DFT results

amorphous Sc0.7Hf0.3O1.65 on GaN was studied in DFT (r2SCAN) (remark: a learned potential made the glass), where its dielectric layer mass density equals 5.590 g/cm^3 and its insulator ε_∞ equals 4.189.

a-Sc0.8Si0.2O1.6 on top of Ge was studied in DFT (r2SCAN) (remark: a learned potential made the glass; this method failed its lab check), where its dielectric layer mass density equals 3.435 g/cm^3 and its insulator ε_∞ equals 3.733.

Within DFT (r2SCAN), a-Ti0.7Ca0.3O1.7 on top of Si3Ge (remark: a learned potential made the glass; this method failed its lab check) is found to have a dielectric layer mass density of 3.287 g/cm^3 and an insulator ε_∞ of 4.144.

Within DFT (r2SCAN), a-Sc0.7Hf0.3ON0.43 on top of 4H-SiC (remark: a learned potential made the glass) is found to have a dielectric layer mass density of 5.594 g/cm^3 and an insulator ε_∞ of 5.027.